DFT results

surface reaction AlCl3(a) → AlCl2(a) + Cl(a) on the Al termination of θ-CuAl2(001) in the presence of preadsorbed Cu (21.9 atoms per nm²), A = 1.46 nm²; harmonic transition-state theory on r2SCAN+rVV10//rev-vdW-DF2 (remark: the same calculation in rev-vdW-DF2 missed its lab check on clean surfaces' barriers; the surface itself rearranges; the layer rearranges into a lower form than its reference; an adsorbed state may be short-lived; the layer has a lower arrangement that the search missed; the barrier may be too high, as the path starts above the reactants' lowest state; the saddle has no imaginary mode on a rigid slab; counts from the reactant's rearranged layer; the top may be too high, as its layer is in a higher form than the reactant's; the layer is metastable; the saddle is mainly another motion than the bond's breaking; may be too fast, as any rise to the separated fragments isn't counted); log10 k_fwd (s⁻¹) at 200 °C 9.7; log10 k_fwd (s⁻¹) at 300 °C 10.2; log10 k_fwd (s⁻¹) at 400 °C 10.5
CH3NH2(a) → CH2NH2(a) + H(a) on the Si-terminated (112) face of the tetragonal polymorph of MoSi2; harmonic transition-state theory on rev-vdW-DF2 (remark: this method missed its lab check on barriers; the barrier may be too low, as DFT didn't follow the whole path); log10 k_fwd (s⁻¹) at 200 °C -3.0; log10 k_fwd (s⁻¹) at 300 °C -0.2; log10 k_fwd (s⁻¹) at 400 °C 1.9; log10 of the reverse rate constant in s⁻¹ at 300 °C, per site at unit coverages 0.1; log10 of the reactive sticking probability at 300 °C -6.5
(CH3)3CNH2(ads) → (CH3)3CNH(ads) + H(ads) on Si-terminated Mo3Si(110); harmonic transition-state theory on rev-vdW-DF2 (remark: this method missed its lab check on barriers); log10 k_fwd (s⁻¹) at 200 °C 2.3; log10 k_fwd (s⁻¹) at 300 °C 4.3; log10 k_fwd (s⁻¹) at 400 °C 5.7; log10 of the reverse rate constant in s⁻¹ at 300 °C, per site at unit coverages 4.0; log10 of the reactive sticking probability at 300 °C -3.2
reaction ring-C6* → chain-C6* on Ni-terminated δ-Ni2Si(100) (axes b < a < c), chain-C6: a chain of bare carbon atoms, ring-C6: a ring of bare carbon atoms; harmonic transition-state theory on optB88-vdW//rev-vdW-DF2 (remark: the same calculation in rev-vdW-DF2 missed its lab check on barriers); log10 k_fwd (s⁻¹) at 200 °C 10.5; log10 k_fwd (s⁻¹) at 300 °C 11.0; log10 k_fwd (s⁻¹) at 400 °C 11.3; log10(k_−1/s⁻¹), reverse step, T = 300 °C -5.3
decomposition of adsorbed SiN to N and Si adatoms over aluminum-terminated gamma-TiAl(110); harmonic transition-state theory on r2SCAN+rVV10//rev-vdW-DF2 (remark: the same calculation in rev-vdW-DF2 missed its lab check on barriers; the slab's lower magnetic state isn't used); log10 k_fwd (s⁻¹) at 200 °C 9.4; log10 k_fwd (s⁻¹) at 300 °C 10.0; log10 k_fwd (s⁻¹) at 400 °C 10.4; log10 of the reverse rate constant in s⁻¹ at 300 °C, per site at unit coverages 8.2
elementary step CHCHCCHC* + O* → CCHCCHC* + OH* on Ni(111); harmonic transition-state theory on rev-vdW-DF2 (remark: this method missed its lab check on barriers); log₁₀(k1/s⁻¹), forward step, per site with θ = 1 for each adsorbed reactant, T = 200 °C -1.7; log₁₀(k1/s⁻¹), forward step, per site with θ = 1 for each adsorbed reactant, T = 300 °C 0.9; log₁₀(k1/s⁻¹), forward step, per site with θ = 1 for each adsorbed reactant, T = 400 °C 2.8; log10 of the reverse rate constant in s⁻¹ at 300 °C, per site at unit coverages 3.7
SiBrCl2(ads) → SiBrCl(ads) + Cl(ads) on Si-terminated TaSi2(10-12); harmonic transition-state theory on rev-vdW-DF2 (remark: this method missed its lab check on barriers); log10 k_fwd (s⁻¹) at 200 °C 11.1; log10 k_fwd (s⁻¹) at 300 °C 11.4; log10 k_fwd (s⁻¹) at 400 °C 11.6; log10 of the reverse rate constant in s⁻¹ at 300 °C, per site at unit coverages 10.0
the reaction SiCl2I* → SiClI* + Cl* on Si-terminated HfSi(210) (axes b < c < a); harmonic transition-state theory on r2SCAN+rVV10//rev-vdW-DF2 (remark: the same calculation in rev-vdW-DF2 missed its lab check on barriers); log10 k_fwd (s⁻¹) at 200 °C 11.3; log10 k_fwd (s⁻¹) at 300 °C 11.6; log10 k_fwd (s⁻¹) at 400 °C 11.7; log10 of the reverse rate constant in s⁻¹ at 300 °C, per site at unit coverages 8.1
CH2C(C)CH2(ads) → CH2C(C)CH(ads) + H(ads) on the Ru(10-15) surface; harmonic transition-state theory on optB88-vdW//rev-vdW-DF2 (remark: the same calculation in rev-vdW-DF2 missed its lab check on barriers); log10 k_fwd (s⁻¹) at 200 °C 1.0; log10 k_fwd (s⁻¹) at 300 °C 3.2; log10 k_fwd (s⁻¹) at 400 °C 4.7; log10 of the reverse rate constant in s⁻¹ at 300 °C, per site at unit coverages 7.3
bond scission in SiCl3I* yielding SiCl3* + I* on TiSi2(111) (Strukturbericht C54, Si-terminated, 8.8 preadsorbed Si* per nm²), A = 1.36 nm²; harmonic transition-state theory on r2SCAN+rVV10//rev-vdW-DF2 (remark: the same calculation in rev-vdW-DF2 missed its lab check on clean surfaces' barriers); log10 k_fwd (s⁻¹) at 200 °C 7.0; log10 k_fwd (s⁻¹) at 300 °C 8.0; log10 k_fwd (s⁻¹) at 400 °C 8.6; log10 of the reverse rate constant in s⁻¹ at 300 °C, per site at unit coverages 0.0; log10 of the reactive sticking probability at 300 °C -4.9
elementary step H2* → 2 H* on CoSi(100) with mixed Co/Si termination; harmonic transition-state theory on rev-vdW-DF2 (remark: this method missed its lab check on barriers); log10 k_fwd (s⁻¹) at 200 °C 9.5; log10 k_fwd (s⁻¹) at 300 °C 10.2; log10 k_fwd (s⁻¹) at 400 °C 10.7; log10 of the reverse rate constant in s⁻¹ at 300 °C, per site at unit coverages 12.0; log10 of the reactive sticking probability at 300 °C -0.1
the reaction Al(N(CH3)2)3I* → Al(N(CH3)2)3* + I* on Al-terminated Al3Ti(110); harmonic transition-state theory on optB88-vdW//rev-vdW-DF2 (remark: the same calculation in rev-vdW-DF2 missed its lab check on barriers); log10 k_fwd (s⁻¹) at 200 °C 6.6; log10 k_fwd (s⁻¹) at 300 °C 7.9; log10 k_fwd (s⁻¹) at 400 °C 8.8; log10 of the reverse rate constant in s⁻¹ at 300 °C, per site at unit coverages 3.0
SiBr(ads) → Br(ads) + Si(ads) on Mo(110) with 14.3 Si atoms per nm² preadsorbed, A = 1.12 nm²; harmonic transition-state theory on r2SCAN+rVV10//rev-vdW-DF2 (remark: the same calculation in rev-vdW-DF2 missed its lab check on clean surfaces' barriers; the surface itself rearranges; a lower path, on which other bonds change too, may exist); log10 k_fwd (s⁻¹) at 200 °C 3.1; log10 k_fwd (s⁻¹) at 300 °C 4.8; log10 k_fwd (s⁻¹) at 400 °C 6.0
reaction Ir(Me-amd)* + O* → Ir(CH3NC(CH3)NCH2)* + OH* on Ir(111), Me-amd: N,N'-dimethylacetamidinate; harmonic transition-state theory on r2SCAN+rVV10//rev-vdW-DF2 (remark: the same calculation in rev-vdW-DF2 missed its lab check on barriers); log₁₀(k1/s⁻¹), forward step, per site with θ = 1 for each adsorbed reactant, T = 200 °C -1.2; log₁₀(k1/s⁻¹), forward step, per site with θ = 1 for each adsorbed reactant, T = 300 °C 1.3; log₁₀(k1/s⁻¹), forward step, per site with θ = 1 for each adsorbed reactant, T = 400 °C 3.0; log10 of the reverse rate constant in s⁻¹ at 300 °C, per site at unit coverages 2.1
CH2CH(ads) → CH2C(ads) + H(ads) on the Rh(211) surface; harmonic transition-state theory on r2SCAN+rVV10//rev-vdW-DF2 (remark: the same calculation in rev-vdW-DF2 missed its lab check on barriers; the slab's lower magnetic state isn't used); log10 k_fwd (s⁻¹) at 200 °C 12.6; log10 k_fwd (s⁻¹) at 300 °C 12.7; log10 k_fwd (s⁻¹) at 400 °C 12.8; log10 of the reverse rate constant in s⁻¹ at 300 °C, per site at unit coverages 6.4
Ni(C2H5)Cl* + H* → NiCl* + C2H6* step on the (110) surface of NiAl with mixed Al/Ni termination; harmonic transition-state theory on RPBE//rev-vdW-DF2 (remark: the saddle is only one stage's, and another may be higher; DFT didn't follow the whole path); log₁₀(k1/s⁻¹), forward step, per site with θ = 1 for each adsorbed reactant, T = 200 °C 9.6; log₁₀(k1/s⁻¹), forward step, per site with θ = 1 for each adsorbed reactant, T = 300 °C 10.3; log₁₀(k1/s⁻¹), forward step, per site with θ = 1 for each adsorbed reactant, T = 400 °C 10.7; log10 of the reverse rate constant in s⁻¹ at 300 °C, per site at unit coverages 4.7
Ta(NH3)Cl2(ads) → Ta(NH3)Cl(ads) + Cl(ads) on ε-TaN(10-11) (N termination); harmonic transition-state theory on RPBE//rev-vdW-DF2; log10 k_fwd (s⁻¹) at 200 °C 10.8; log10 k_fwd (s⁻¹) at 300 °C 11.3; log10 k_fwd (s⁻¹) at 400 °C 11.6; log10 of the reverse rate constant in s⁻¹ at 300 °C, per site at unit coverages 7.1
formation of MoO(HCl)NCl* from MoO(NH)Cl2* on the Mo/N-terminated (001) surface of β-Mo2N; harmonic transition-state theory on r2SCAN+rVV10//rev-vdW-DF2 (remark: the same calculation in rev-vdW-DF2 missed its lab check on barriers); log10 k_fwd (s⁻¹) at 200 °C -11.4; log10 k_fwd (s⁻¹) at 300 °C -7.0; log10 k_fwd (s⁻¹) at 400 °C -4.0
scission of surface-bound Hf(HCl)(NH2)Cl3 into surface-bound Hf(NH2)Cl3 and HCl on the Hf/N termination of HfN(100); harmonic transition-state theory on RPBE//rev-vdW-DF2 (remark: the program warned about an electronic state; freeing the products takes more than this barrier; a reactant or product has no intact minimum); log10 k_fwd (s⁻¹) at 200 °C 12.1; log10 k_fwd (s⁻¹) at 300 °C 12.2; log10 k_fwd (s⁻¹) at 400 °C 12.2
decomposition of chemisorbed or physisorbed CH3C(CH2)OH to surface-bound CH3C(CH)OH and H on Ni/Si-terminated NiSi(111); harmonic transition-state theory on r2SCAN+rVV10//rev-vdW-DF2 (remark: the same calculation in rev-vdW-DF2 missed its lab check on barriers); log10 k_fwd (s⁻¹) at 200 °C -1.2; log10 k_fwd (s⁻¹) at 300 °C 1.6; log10 k_fwd (s⁻¹) at 400 °C 3.6; log10 of the reverse rate constant in s⁻¹ at 300 °C, per site at unit coverages 0.0; log10 of the reactive sticking probability at 300 °C -0.1
reaction Pt(cyclo[CH2CH2CHCHCH2CHCHCH])* → Pt* + cyclo[CH2CH2CHCHCH2CHCHCH]* on Si-terminated PtSi(011) (axes b < a < c); harmonic transition-state theory on rev-vdW-DF2 (remark: this method missed its lab check on barriers; a much lower path may exist; no saddle, and the path may rise further); log10 k_fwd (s⁻¹) at 200 °C 0.6; log10 k_fwd (s⁻¹) at 300 °C 2.9; log10 k_fwd (s⁻¹) at 400 °C 4.6
scission of surface-bound COOH into surface-bound CO and OH on the Al/Rh termination of RhAl(110); harmonic transition-state theory on rev-vdW-DF2 (remark: this method missed its lab check on barriers; the saddle is mainly another motion than the bond's breaking); log10 k_fwd (s⁻¹) at 200 °C 7.7; log10 k_fwd (s⁻¹) at 300 °C 8.7; log10 k_fwd (s⁻¹) at 400 °C 9.4; log10 of the reverse rate constant in s⁻¹ at 300 °C, per site at unit coverages -0.7
elementary reaction Co(CH3N(CH2)CH2CH2N(CH3)CH3)Cl2* → CoCl2* + CH3N(CH2)CH2CH2N(CH3)CH3* on the Si termination of CoSi2(111); harmonic transition-state theory on rev-vdW-DF2 (remark: this method missed its lab check on barriers; the saddle has no imaginary mode on a rigid slab; the saddle is mainly another motion than the bond's breaking); log10 k_fwd (s⁻¹) at 200 °C 11.3; log10 k_fwd (s⁻¹) at 300 °C 11.6; log10 k_fwd (s⁻¹) at 400 °C 11.8; log10 of the reverse rate constant in s⁻¹ at 300 °C, per site at unit coverages 7.7
the reaction CH3CH* → CH3* + CH* on Si-terminated NiSi2(111); harmonic transition-state theory on rev-vdW-DF2 (remark: this method missed its lab check on barriers); log10 k_fwd (s⁻¹) at 200 °C -7.9; log10 k_fwd (s⁻¹) at 300 °C -4.2; log10 k_fwd (s⁻¹) at 400 °C -1.6; log10 of the reverse rate constant in s⁻¹ at 300 °C, per site at unit coverages -5.5
the reaction Ti(N(CH3)2)2(NH2)* → Ti(N(CH3)2)2* + NH2* on N/Ti-terminated TiN(100); harmonic transition-state theory on RPBE//rev-vdW-DF2; log10 k_fwd (s⁻¹) at 200 °C -2.9; log10 k_fwd (s⁻¹) at 300 °C -0.3; log10 k_fwd (s⁻¹) at 400 °C 1.5; log10 of the reverse rate constant in s⁻¹ at 300 °C, per site at unit coverages 6.8
CH2CCH(a) → CH2C(a) + CH(a) on the copper (111) surface; harmonic transition-state theory on optB88-vdW//rev-vdW-DF2 (remark: the same calculation in rev-vdW-DF2 missed its lab check on barriers); log10 k_fwd (s⁻¹) at 200 °C -4.6; log10 k_fwd (s⁻¹) at 300 °C -1.7; log10 k_fwd (s⁻¹) at 400 °C 0.4; log10 of the reverse rate constant in s⁻¹ at 300 °C, per site at unit coverages 9.4
SiH3(a) → SiH2(a) + H(a) on the Si-terminated (112) face of the tetragonal polymorph of WSi2; harmonic transition-state theory on rev-vdW-DF2 (remark: this method missed its lab check on barriers; no saddle, as the path falls straight to the products); log10 k_fwd (s⁻¹) at 200 °C 9.0; log10 k_fwd (s⁻¹) at 300 °C 9.4; log10 k_fwd (s⁻¹) at 400 °C 9.7; log10 of the reverse rate constant in s⁻¹ at 300 °C, per site at unit coverages 6.6
reaction Al(acac)Cl* → Al(acac)* + Cl* on Al-terminated RuAl(100), acac: acetylacetonate; harmonic transition-state theory on rev-vdW-DF2 (remark: this method missed its lab check on barriers; the saddle has no imaginary mode on a rigid slab); log10 k_fwd (s⁻¹) at 200 °C 5.2; log10 k_fwd (s⁻¹) at 300 °C 6.5; log10 k_fwd (s⁻¹) at 400 °C 7.5; log10 of the reverse rate constant in s⁻¹ at 300 °C, per site at unit coverages 10.3
elementary step N2* → 2 N* on CoAl(110) with mixed Al/Co termination; harmonic transition-state theory on RPBE//rev-vdW-DF2; log10 k_fwd (s⁻¹) at 200 °C -14.3; log10 k_fwd (s⁻¹) at 300 °C -9.7; log10 k_fwd (s⁻¹) at 400 °C -6.4; log10 of the reverse rate constant in s⁻¹ at 300 °C, per site at unit coverages -7.7; log10 of the reactive sticking probability at 300 °C -21.4
reaction Al(N(CH3)2)(C2H5)* → Al(N(CH3)2)* + C2H5* on Al/Sc-terminated Al3Sc(111); harmonic transition-state theory on rev-vdW-DF2 (remark: this method missed its lab check on barriers); log10 k_fwd (s⁻¹) at 200 °C -0.4; log10 k_fwd (s⁻¹) at 300 °C 2.0; log10 k_fwd (s⁻¹) at 400 °C 3.7; log10 of the reverse rate constant in s⁻¹ at 300 °C, per site at unit coverages 6.3
the reaction SiH2Cl* → SiH2* + Cl* on Si-terminated MnP-type RhSi(011) (axes b < a < c); harmonic transition-state theory on r2SCAN+rVV10//rev-vdW-DF2 (remark: the same calculation in rev-vdW-DF2 missed its lab check on barriers); log10 k_fwd (s⁻¹) at 200 °C 11.6; log10 k_fwd (s⁻¹) at 300 °C 11.9; log10 k_fwd (s⁻¹) at 400 °C 12.0; log10 of the reverse rate constant in s⁻¹ at 300 °C, per site at unit coverages 9.9